Computed values

Calculations on the (100) surface of tetragonal CaHfV$_2$O$_8$ [I-4m2] (10.5 Å thin film) with DFT-HSE06 yield an ionization potential of 8.45 eV.
Calculations on tetragonal ordered W$_{0.5}$Mo$_{2.5}$Al [P-4m2] with DFT-r2SCAN yield a lattice constant a of 4.940 Å and a lattice constant c of 4.972 Å.
Calculations on trigonal TaPt$_3$S$_4$Se$_4$ [P3m1] with optB88-vdW yield a density of states within about 0.4 eV of the Fermi level of 0.220 states/eV per atom.
Calculations on a sheet of WMoS3Se with DFT-HSE06 (remark: doubtful) yield an electron affinity of 4.07 eV.
Calculations on monoclinic CdGa$_2$GeO$_6$ [C2/c] with MACE-MPA-0+D3(BJ) (machine-learned potential) yield a bulk modulus of 97 GPa.
With PBE0, we obtain for monoclinic SrPbTa$_2$O$_7$ [C2] a theoretical band gap of 4.91 eV.
With r²SCAN+D3(BJ)-ATM, we obtain for the (010) surface of monoclinic RuPSe [P2$_1$/c] (11.8 Å thin film) a surface energy of 1.47 J/m2.
With DFT-HSE06, we obtain for the (11-20) surface of trigonal Sc$_3$GeS$_2$ [P-3m1] (5.6 Å thin film) a density of states within about 0.2 eV of the Fermi level of 0.392 states/eV per atom.
Calculations on the (100) surface of tetragonal YRhPO [P4/nmm] (5.9 Å thin film) with MS-B86bl (remark: doubtful: it includes the strain energy of another functional's geometry) yield a surface energy of 1.23 J/m2.
Calculations on Pb incorporated on the Ir sublattice in rhombohedral RhIrB$_2$O$_6$ [R-3] (1 of 4 replaced) with DFT-HSE06 yield a theoretical widest gap near the Fermi level of 1.759 eV and a theoretical gap between filled and empty levels of 0.000 eV.
Calculations on a neutral Cu self-interstitial in tetragonal PdAu$_6$Cu [P4/mmm] (32-site supercell) with r²SCAN+rVV10 yield a density of states within about 0.4 eV of the Fermi level of 0.280 states/eV per atom.
Calculations on a neutral Ru self-interstitial in rhombohedral La$_2$RuSi [R3m] (relative to the pure elements, supercell of 28 atoms) with PET-MAD-S 1.6 (machine-learned potential) yield a formation energy of 0.13 eV.
With DFT (LDA), we obtain for the (010) surface of monoclinic CsAuTe$_2$Se [C2/c] (13.2 Å thin film) an electron affinity of 3.34 eV.
With MACE-MPA-0 (machine-learned potential), we obtain for the (010) surface of orthorhombic Y$_2$PdGe [Amm2] (7.7 Å thin film) a surface energy of 1.15 J/m2.
Calculations on the (11-20) surface of rhombohedral Ni$_2$CuAl$_5$ [R3m] (4.2 Å thin film) with r²SCAN+rVV10 yield a theoretical band gap of 0.00 eV.
With SG4, we obtain for the (110) surface of tetragonal YbAu$_2$ [I4/mmm] (5.2 Å thin film) a work function of 3.30 eV.
With r²SCAN+rVV10, we obtain for Ni incorporated on the Pt sublattice in tetragonal PtAu$_2$ [I4/mmm] (1 of 9 replaced) a substitution energy of 0.26 eV.
With BEEF-vdW, we obtain for tetragonal ScHfPt$_6$ [P4/mmm] a density of states within about 0.4 eV of the Fermi level of 0.436 states/eV per atom.
With DFT-PBEsol, we obtain for V2Fe [P-3m1] a volume of 11.7 Å³/atom.
Calculations on cubic ordered Hf$_{0.5}$Ti$_{0.5}$F$_3$ [Fm-3m] with PBEsol+SOC yield a density of states within about 0.4 eV of the Fermi level of 0.442 states/eV per atom, a largest spin moment on one atom of 1.517 μB and a largest orbital moment on one atom, in size of 0.077 μB.
Calculations on orthorhombic Cs$_2$Ni$_3$Te$_4$ [Fmmm] with WC (remark: doubtful: it includes the strain energy of another functional's geometry) yield a formation energy of -0.38 eV/atom.
Calculations on Lu incorporated on the Y sublattice in Y$_2$Mo$_2$O$_7$ pyrochlore (1 of 8 replaced) with DFT-r2SCAN yield a lattice constant a of 10.26 Å, a mean distance from the doped site to its 8 nearest neighbours of 2.382 Å and a change in volume per atom of -0.341 %.
With DFT-r2SCAN, we obtain for the (110) surface of cubic BaCaZnIn [F-43m] (8.3 Å thin film) a density of states within about 0.2 eV of the Fermi level of 0.789 states/eV per atom.
With DFT-HSE06, we obtain for the (001) surface of Mg2Ga2Al3 [C2/m] (13.3 Å film) a density of states within about 0.2 eV of the Fermi level of 0.407 states/eV per atom.